| crystal | space group | system | theory | result |
|---|---|---|---|---|
| LiRuGa2 | Fm-3m | Zn substituting for Li, 1 in 8 | LDA | density of states within about 0.4 eV of the Fermi level 0.409 states/eV per atom |
| TaWMo2P4 | Pmm2, #25 | arsenic atom occupying a phosphorus lattice site (next to 2 Mo and 4 W), with 12.5% arsenic and -0.8% equibiaxial strain parallel to (001) in the ordered crystal's frame | PBE | density of states within about 0.4 eV of the Fermi level 0.388 states/eV per atom |
| TaNbTiVO8 | Cm, #8 | - | LDA | density of states within about 0.4 eV of the Fermi level 0.410 states/eV per atom; spin polarisation near the Fermi level 48.08 %; largest spin moment on one atom 1.281 μB; energy of mixing from Nb2TiVO8 and Ta2TiVO8 in the Cm structure 1.303 meV/atom |
| WIr3O8 | Cmmm, #65 | arsenic atom occupying an oxygen lattice site (site 1 of 3), 1/16 substitution | PBE | density of states within about 0.4 eV of the Fermi level 0.410 states/eV per atom |